DFT-HSE06 gives Al on Si's site next to interstitial O in beta-Si3N4 (space group P63/m) (charge +1, spin 1, about C1 symmetry, nucleus: N with 3 Si at 1.74 to 1.76 Å, 2.8 Å from the atom with the most spin) a ¹⁴N isotropic hyperfine coupling constant of 4.56 MHz, a ¹⁴N anisotropic hyperfine constant b (A∥ = a + 2b) of 3.99 MHz, a ¹⁴N NQCC of -0.98 MHz, an electric field gradient asymmetry parameter of 0.10, a spin-up minus spin-down electron count in the atom's Voronoi cell of 0.142 electrons and a l = 0 projected spin population in the atom's PAW sphere of 0.005 electrons.
rev-vdW-DF2//r²SCAN+rVV10 gives tricarbonyl(cycloheptatriene)molybdenum adsorbed on O-covered TiN(111) (1 ML O in the sites the next N layer would occupy), 1/3 of the O carrying H (A = 0.93 nm² per cell) (remark: not checked against measurements) an energy change on adsorption of the intact molecule (negative if bound) of -0.83 eV.
r²SCAN-D4//ωB97X-D3(BJ) gives the dissociation of gaseous H₂SO₄ into SO₂(OH) and OH (parent molecule: sulfuric acid) (remark: not checked against measurements) a bond cleavage energy at 0 K of 3.61 eV.
DFT-HSE06 predicts that defect complex of an oxygen vacancy and an added nitrogen atom near the a-SiO₂/a-InGaZnO₄ heterointerface (3.3 angstroms inside the InGaZnO₄ (amorphous) from interface 1) (remark: one site in one model; this method missed its lab check) has an isotropic N-14 hyperfine coupling constant of the atom with the largest spin density, charge state 0 of 27.9 MHz.
HSE06 at r²SCAN's lattice predicts that Si(Hf)-Nᵢ in monoclinic HfO₂ (charge +2, C1 symmetry, local vibrational mode: the 2nd highest of 4, an asymmetric O-N-O stretch) (remark: its lab check passed, but had no case like this) has a harmonic vibrational frequency of 1242 cm^-1.
scalar-relativistic PBE0 gives an isolated pair of neutral Ne and Cd atoms (lowest electronic state found, relative to the separate atoms) (remark: not checked against measurements) a pair interaction energy at an interatomic distance of 1.1 Å of 55.76 eV, a pair interaction energy at an interatomic distance of 1.2 Å of 35.67 eV, a pair interaction energy at an interatomic distance of 1.3 Å of 22.88 eV, a pair interaction energy at an interatomic distance of 1.4 Å of 14.82 eV, a pair interaction energy at an interatomic distance of 1.5 Å of 9.730 eV and a pair interaction energy at an interatomic distance of 1.6 Å of 6.495 eV.
r²SCAN + transition-state theory with r²SCAN vibrations gives TaSi2 (space group P6222) (stoichiometric crystal) (remark: this method missed its lab check on diffusion in compounds; a lower path may exist) an Ea of Ta net-transport diffusivity (not tracer) at 300 °C, ∥ c of 5.62 eV, a log₁₀ of the c-axis Ta diffusivity for net mass transport (not the tracer diffusivity) in cm²/s at 100 °C of -76.4, a log₁₀ of the c-axis Ta diffusivity for net mass transport (not the tracer diffusivity) in cm²/s at 300 °C of -49.9, a log₁₀ of the c-axis Ta diffusivity for net mass transport (not the tracer diffusivity) in cm²/s at 400 °C of -42.6, a frequency factor D0 for net transport of tantalum along c, as distinct from tracer diffusion of 0.3 cm²/s and an activation volume for net-transport (non-tracer) diffusion of Ta along the c axis of 1.22 atomic volumes.
ωB97M-V/SMD//B3LYP-D4 gives the aqueous cleavage of the Si-O bond of Si((CH2)3NH2)(OH)2-OSiH3 (a cluster model of a low-k film or a silane's monolayer) by OH⁻ (3 additional explicit water molecules, 1 M etchant, associative mechanism) (remark: this method missed its lab check) a gas-phase electronic energy component of the Gibbs free energy of activation at 25 °C of 3.0 kJ mol⁻¹, a solvation contribution to the Gibbs free energy of activation (implicit solvent, 25 °C) of 41.0 kJ mol⁻¹, a ZPE correction to the activation free energy at 25 °C of 4.7 kJ mol⁻¹, a thermal enthalpy contribution to the Gibbs free energy of activation at 25 °C of -6.3 kJ mol⁻¹ and an entropic contribution (−TΔS‡) to the Gibbs free energy of activation at 25 °C of 16.6 kJ mol⁻¹.
DFT-PBEsol predicts that In-substituted polar orthorhombic Hf₀.₅Zr₀.₅O₂ with In on 18.8% of cation sites and 4.69% of the O sites vacant to compensate it (zero stress, single Hf₁₃Zr₁₃In₆O₆₁ SQS, single domain, axis 1 ∥ long axis, axis 3 ∥ P (fluorite reference)) (remark: not checked against measurements; the polar phase is strongly distorted; a more distorted form of the stress-free polar phase is lower) has an elastic stiffness C44 of 61 GPa, an elastic stiffness C55 of 56 GPa and an elastic stiffness C66 of 77 GPa.
r²SCAN+rVV10 predicts that benzaldehyde adsorbed on bare RuO2(110) (molecularly adsorbed at 0.85 per nm²) (remark: this method missed its lab check; the slab's magnetism is unchecked; the slab's magnetism is probably much exaggerated) has an adsorption energy E_ads (negative = exothermic) of -1.98 eV.
DFT (LDA) gives polar orthorhombic (Pca21) Hf0.5Zr0.5O2 with Sc on 6.25% of the cation sites and compensating vacancies on 1.56% of the O sites ((111) film at +1% biaxial strain, one quasi-random Hf15Zr15Sc2O63 cell) (remark: not checked against measurements) a one third of the trace of the static dielectric tensor at fixed strain of 23.7, an εzz^S (static, z along the film normal) of 22.9, a mean high-frequency relative permittivity of 5.28, a long-axis (a) static dielectric constant, strain-clamped of 20.5, a static dielectric constant along b at fixed strain of 25.3 and a static dielectric constant along the polar c axis at fixed strain of 25.2.
DFT-HSE06 predicts that Bᵢ in c-BN (charge 0, spin 1/2, about C2v symmetry, nucleus: B with 4 N at 1.52 to 1.57 Å, 4.51 Å from the atom with the most spin, mean of 4 alike) (remark: in a test radical the isotropic part was over 25% off the all-electron value) has an isotropic ¹¹B hyperfine coupling constant of 5.22 MHz and a dipolar hyperfine coupling T of ¹¹B (A∥ = a_iso + 2T) of 0.69 MHz.
DFT-r2SCAN gives an O atom (neighbours In at 2.15 Å (which has 5 O), In at 2.15 Å (5 O), In at 2.18 Å (5 O), In at 2.41 Å (5 O)) in amorphous-phase In₂O₃ (undefected host, quenched structure no. 2) (remark: not checked against measurements; a learned potential made the glass) an initial-state O 1s core-level shift (CLS) from the mean O binding energy in the defect-free film of 0.21 eV.
DFT-r2SCAN predicts that an O atom (bonded to 4 Ga; to 3 Ga without the defect; 2.80 Å from the defect) at interstitial H (charge +1; as a hydroxyl; nearest metals Ga at 2.4 Å, Ga at 2.5 Å, Ga at 2.5 Å, Ga at 2.7 Å and Ga at 2.8 Å) in amorphous-phase Ga₂O₃ (remark: such values missed their lab check; a learned potential made the glass) has a ¹⁷O C_Q of -4.11 MHz and a quadrupolar asymmetry parameter ηQ of 0.52.
ωB97X-D3(BJ) gives B(CH₃)₃ + AlCl₃ → BCl(CH₃)₂ + Al(CH₃)Cl₂ (gas-phase ligand exchange) a molar reaction entropy ΔrS at T = 298 K and p = 1 bar of 25.4 J/(mol K) and a ΔZPVE from reactants to products of -1.7 kJ mol⁻¹.
ωB97M-V without VV10//ωB97X-D3(BJ) predicts that gaseous thiophene (remark: not checked against measurements) has an isotropic static electronic polarizability of 9.48 Å^3.
DFT-r2SCAN gives an O atom (bonded to 2 In, 1 Ga and 1 Zn; 3.08 Å from the defect) at an O vacancy holding one H (charge -1; as H on metal; the missing O was bonded to 4 In; nearest metals Ga at 1.7 Å, In at 1.7 Å, In at 1.8 Å, In at 3.2 Å and Zn at 3.6 Å) in amorphous oxide with a metal composition of In:Ga:Zn = 4:1:1 (remark: not checked against measurements; a learned potential made the glass; it may ionize in a larger cell; metals trap two of the electrons, and in HSE06 such forms are almost never as stable as charge +1; without the cell's charged background, about 0.2 eV higher per unit of positive charge; with the core hole its sign may differ) an initial-state O 1s core-level shift (CLS) from the mean O binding energy in the defect-free film of 0.24 eV and an initial-state O 1s core-level binding energy shift relative to the same atom in the defect-free structure of -0.11 eV.
r²SCAN+rVV10 predicts that a surface W atom (bonded to 10 W, and to C and Al of the adsorbate; 0.1 Å above the adsorbate-free surface's top heavy atom) beside reacted AlMe2Cl (split into C2H6Al (on W) and Cl (on W)) on bare W(110) slab (θ = 0.88 nm⁻²) (remark: other products may be lower) has a shortest W–W bond length of 2.69 Å, an upper end of the W–W bond-length range of 3.25 Å, a surface–adsorbate W–C bond length of 2.51 Å and a surface–adsorbate W–Al bond length of 2.66 Å.
transition-state theory on r²SCAN+rVV10 gives the reaction Si-H* + BuSH → Si-SBu* + H2 (BuSH = butanethiol) on 4H-SiC(0001), with one H on each top Si atom (0.98 nm² cell, gas at 10 Pa) (remark: this method missed its lab check on sticking probabilities; on the hexagonally stacked one of this polytype's two terraces) an activation energy of the reaction from the adsorbed state, from the local Arrhenius slope at 250 °C of 2.10 eV, a log10 A (s⁻¹), reaction from the adsorbed state, 250 °C of 11.8, a base-10 logarithm of the unimolecular rate constant from the adsorbed state in s⁻¹ at 250 °C of -8.5, a log10 of the reverse rate constant in s⁻¹ at 250 °C of -12.7 and a log10 of the probability of reaction per gas-surface collision at 250 °C of -22.4.
HSE06 + transition-state theory with a kT/h prefactor gives regular network Si-O bond near the interface of a-SiO₂ with an a-HfO₂ overlayer (1.3 Å into the amorphous SiO2 from interface 1, total charge 0, reaction: Si-O + H2O → Si-OH + H-O) (remark: one path at one site in one model; not checked against measurements) a log10 kf (kf in s⁻¹, ZPE-corrected) at 125 °C of -34.8, a log10 kf (kf in s⁻¹, ZPE-corrected) at 400 °C of -15.1, a log10 of the ZPE-corrected reverse rate constant in s⁻¹ at 125 °C of 0.6 and a log10 of the ZPE-corrected reverse rate constant in s⁻¹ at 400 °C of 5.9.
r²SCAN+rVV10 gives the reaction [CH3O3S]* + Ru(EtCp)2 → EtCp* + [CH3O3S]Ru(EtCp) (Ru(EtCp)2 = bis(ethylcyclopentadienyl)ruthenium) at a full inhibitor layer of methanesulfonic acid (bound by MeSO3H + OH* → CH3SO3* + H2O; 0.7 per nm²) on methylated a-SiO₂ (SiOCH model) with 2.8 Si-CH₃ and 1.4 OH per nm² (A = 1.45 nm² per cell) (remark: not checked against measurements; one patch of a glass that a learned potential made; the slab may have a lower form) a ΔEr for forming the adsorbed products from the non-interacting reactants of 1.98 eV and a reaction energy from the separated reactants to the separated products of 2.57 eV.
HSE06-D3//r²SCAN+rVV10 predicts that SiH₃(NiPr₂) on clean Ge(100)-p(2×2) with buckled dimers (molecularly adsorbed at 0.78 per nm²) (remark: the same calculation in r2SCAN+rVV10 missed its lab check) has an adsorption energy E_ads (negative = exothermic) of -1.09 eV.
DFT-PBEsol predicts that a single Cl adatom on the Ir(111) surface (remark: the same calculation in r2SCAN+rVV10 missed its lab check on barriers) has a hopping diffusion barrier E_hop along the lowest-barrier direction of 0.157 eV.
rev-vdW-DF2 gives hydrogen interstitial in the subsurface region of Pd(111) (H: 1.7 at./nm², strongest-binding site 2.15–4.3 Å deep) a max. host atom displacement of 0.04 Å and an energy penalty for host lattice deformation of 0.04 eV.
harmonic transition-state theory on RPBE//rev-vdW-DF2 gives the reaction HCOOH* → CHOH* + O* on Rh(211) precovered with 1.7 hfac per nm² (1.78 nm² cell, hfac: hexafluoroacetylacetonate) (remark: the search may have missed a lower arrangement of the layer) a base-10 logarithm of the forward reaction rate constant in s⁻¹ at 200 °C of -1.4, a base-10 logarithm of the forward reaction rate constant in s⁻¹ at 300 °C of 1.0, a base-10 logarithm of the forward reaction rate constant in s⁻¹ at 400 °C of 2.6 and a base-10 logarithm of the per-site reverse rate constant in s⁻¹ at 300 °C and unit coverages of 1.8.
HSE06 ΔSCF on r²SCAN geometries gives a Zn atom (with a share of the trapped electrons; neighbours O at 2.07, 2.17 and 2.21 Å; H at 1.74 Å; nearest metal Zn at 2.43 Å; 1.69 Å from the defect) at an O vacancy holding one H (charge -1; as H on metal; the missing O was bonded to 4 Zn; nearest metals Zn at 1.7 Å, Zn at 2.1 Å, Zn at 2.2 Å, Zn at 2.7 Å and Ga at 3.1 Å) in amorphous gallium zinc oxide with an atomic Ga:Zn ratio of 1:5 (remark: not checked against measurements; a learned potential made the glass; it may ionize in a larger cell; metals trap two of the electrons, and in HSE06 such forms are almost never as stable as charge +1; without the cell's charged background, about 0.2 eV higher per unit of positive charge) a Zn 2p core-level shift (CLS) from the mean Zn binding energy in the pristine film of -0.33 eV.
transition-state theory on HSE06-D3(BJ)//r²SCAN+rVV10 predicts that the reaction Cl* + H* → HCl(g) (recombinative desorption) at facing atoms of two dimer rows (Si-Cl and Si-H) on otherwise clean Si(001)-2×1 (2.36 nm² cell) (remark: r2SCAN+rVV10 missed its lab check on barriers; a spin crossing wasn't calculated; a state with two lone dangling bonds may have a lower, spin-polarized form; the products lie above the transition state) has a log10[k(400 °C)/s⁻¹] of -2.4, a log10[k(600 °C)/s⁻¹] of 1.3, a log10[k(800 °C)/s⁻¹] of 3.7 and a log10[k(1000 °C)/s⁻¹] of 5.3.
B3LYP-D4/C-PCM predicts that the aqueous oxidation of the Si-Si bond of SiF2-Si on an edge of a ten-atom cage cut from silicon and capped with H, as on a (100) face (a cluster model of silicon) by HO2⁻ (3 further explicit waters, etchant at 1 mol/L, multistep oxidation) (remark: this method missed its lab check; rough, as its top isn't a saddle) has a free-energy increase ΔG at 25 °C between the two states identified by ωB97M-V as setting the barrier of 34.0 kJ mol⁻¹.
HSE06 ΔSCF on r²SCAN geometries gives an O atom (neighbours Ga at 2.10 Å (which has 4 O), In at 2.13 Å (5 O), In at 2.13 Å (6 O), In at 2.19 Å (6 O); 3.84 Å from the defect) at interstitial H (charge -1; as H on metal; nearest metals Ga at 1.7 Å, Zn at 1.8 Å, Zn at 2.1 Å, Zn at 3.3 Å and Ga at 3.7 Å) in low-density non-crystalline InGaZnO₄ (mass density 5.53 g/cm³) (remark: not checked against measurements; a learned potential made the glass; usually not the lowest form at this charge; includes a lasting rearrangement of the glass; without the cell's charged background, about 0.2 eV higher per unit of positive charge) an O 1s core-level shift (CLS) from the mean O binding energy in the pristine film of -0.18 eV.
r²SCAN+rVV10 predicts that m-phase ZrO₂ (space group P21/c) with 12.5% Ce on the cation sublattice in a clustered, adjacent-site configuration (unstrained Zr₂₈Ce₄O₆₄ supercell) has a density of 5.968 g/cc and an effective IR-active phonon frequency of 331 cm^-1.
PBE0-D3(BJ)/SMD//B3LYP-D4 gives the aqueous cleavage of the Ge-O bond of Ge(OH)3-OSi(OH)3 (a cluster model of SiGe's oxide) by water (3 further explicit waters, in pure water, associative path) (remark: this method missed its lab check; in ωB97M-V/SMD it lies below a neighboring minimum, so is no barrier from that side) a ΔG of TS1 for Ge-O bond formation at 25 °C with respect to the separate reactants of 20.9 kJ mol⁻¹, a Gibbs free energy of TS2 (2 H transfers) relative to the separated reactants at 25 °C of 37.6 kJ mol⁻¹ and a Gibbs energy ΔG of transition state 3 (hydrogen transfer step) with respect to infinitely separated reactants at 25 °C of 41.3 kJ mol⁻¹.
rev-vdW-DF2 gives the reaction Mo(CH2CHCH2)Cp(CO)2* → Mo(CH2CHCH)Cp(CO)2* + H* on Mo(110) precovered with 2.9 CH2CHCH2 per nm² (in-plane cell area 1.75 nm²) (remark: this method missed its lab check on clean surfaces' barriers; the layer rearranges into a higher form than its reference, and a lower one may exist; the search may have missed a lower arrangement of the layer; only an estimate, as no saddle converged) a transition-state energy referenced to the vapor-phase reactant of -2.14 eV and a transition-state energy relative to that on the clean surface, both referenced to the gas phase of 2.25 eV.